Computed values

| Formula | Symmetry | System | Method | Remark | Result |
|---|---|---|---|---|---|
| TiTaVRh | F-43m | - | HSEsol | - | calculated band gap 0.00 eV |
| In₄YP₅ | I4̄m2 | - | r²SCAN | - | calculated band gap 1.04 eV |
| Ta₃As₅ | Cmcm | - | optB88-vdW | doubtful: this method may have relaxed the cell to another structure than the given one | volume 21.5 Å³/atom |
| GaZnTiLi | Pmmm | - | HSE06 | - | density of states within about 0.2 eV of the Fermi level 0.364 states/eV per atom; mean Fermi velocity 5.342 10⁵ m/s; shear modulus (Hill average) 46.83 GPa; Young's modulus (Hill average) 118.4 GPa; Poisson's ratio (Hill average) 0.264; longitudinal speed of sound in a polycrystal 5.300 km/s |
| GeBi₄Te₇ | P3̄m1 | -1.6% uniaxial strain parallel to [112̄0] | r2SCAN+rVV10 | - | volume 33.3 Å³/atom |
| SnNi₄Y | Cmmm | - | PBEsol | - | elastic Debye temperature 387.4 K |
| SrHgSn | P63mc | - | PBEsol | - | volume 27.9 Å³/atom |
| InPdTi | Cmcm | - | MACE-MPA-0 (machine-learned potential) | - | bulk modulus 95 GPa |